Simulation summary

crystal  space group  system  theory  remark  mean outward shift of the defect site's first shell of neighbours [Å]  largest shift of a host atom [Å]
CaAgF₃  R3c  neutral Ag antisite on the Ca site, supercell size: 30 atoms  DFT (r2SCAN)  -  -0.007  0.373
Zr2MoSi2  P4/mbm  neutral Zr vacancy, 30-atom cell  DFT (r2SCAN)  -  -0.120  0.190
CdHg₃ZnTe₅  Cm  neutral Te vacancy defect (site 2 of 5), supercell size: 30 atoms  DFT (r2SCAN)  -  -0.168  2.391
Sc₃In₃Ga₂N₈  P2/m  neutral Sc vacancy defect (site 2 of 2), supercell size: 32 atoms  DFT (r2SCAN)  -  0.191  0.265
K₃NaCu₂As₂  Pm  neutral Na vacancy defect, supercell size: 32 atoms  DFT (r2SCAN)  -  -0.015  0.716
Al₇P₂As₅  Imm2  neutral As vacancy defect (site 3 of 3), supercell size: 28 atoms  hybrid DFT (HSE06)  -  -0.228  0.579
Cs2AgCl7  C2/m  neutral Cl vacancy (4-fold site), 30-atom cell  DFT (r2SCAN)  -  1.068  1.105
HfSnS₄  C2/m  neutral Hf vacancy defect, supercell size: 36 atoms  r2SCAN+D3(BJ)  -  -0.339  0.912
YVOSe₂  C2/m  neutral Se vacancy defect (3-fold site), supercell size: 30 atoms  DFT (r2SCAN)  -  0.205  0.242
Ta3Sn  P4/mmm  neutral Sn-on-Ta antisite (site 1 of 2), 32-atom cell  DFT (r2SCAN)  -  0.019  0.103
MgTiPd  P4/nmm  neutral Ti vacancy defect, supercell size: 54 atoms  DFT (r2SCAN)  -  -0.034  0.126
La₂HfZrO₇  Imma  neutral La vacancy defect (site 2 of 2), supercell size: 44 atoms  DFT (r2SCAN)  -  0.185  0.261
La₂PdCu₃Al₄  P4̄m2  neutral La antisite on the Pd site, supercell size: 40 atoms  DFT (r2SCAN)  -  0.416  0.423
Ag₇In₆  R3̄m  neutral Ag vacancy defect (6-fold site), supercell size: 26 atoms  DFT (r2SCAN)  -  -0.205  0.244
BeInAlSe₄  I4̄  neutral Be vacancy defect, supercell size: 56 atoms  DFT (r2SCAN)  -  -0.203  0.727
Y5SnSi2  I4/mcm  neutral Sn vacancy, 32-atom cell  DFT (r2SCAN)  -  0.036  0.174
Ba₂SrAg₂  P4/mbm  neutral Ba antisite on the Sr site, supercell size: 30 atoms  DFT (r2SCAN)  -  0.053  0.053
TaNb₂N₃  P3̄m1  neutral N vacancy defect (site 2 of 4), supercell size: 48 atoms  DFT (r2SCAN)  -  -0.020  0.039
YCo4Ni8  C2/m  neutral Co vacancy, 26-atom cell  DFT (PBEsol)  -  -0.035  0.136
La6AlBi  P4/mmm  neutral Bi vacancy, 32-atom cell  DFT (r2SCAN)  -  0.054  0.091
ScIn₄GaN₆  Cm  neutral Sc antisite on the In site (site 3 of 4), supercell size: 36 atoms  hybrid DFT (HSE06)  -  -0.051  0.069
Zr₂TiGeO₈  Imm2  neutral Zr vacancy defect (site 1 of 2), supercell size: 36 atoms  DFT (r2SCAN)  -  0.102  0.422
NaLaSe₂  R3̄m  neutral Se vacancy defect, supercell size: 52 atoms  DFT (r2SCAN)  doubtful: the run may have ended in a false, metastable or unconverged electronic or spin state  0.120  0.155
Ta₂NbRu  Fm3̄m  neutral Ta vacancy defect, supercell size: 32 atoms  DFT (r2SCAN)  -  -0.060  0.203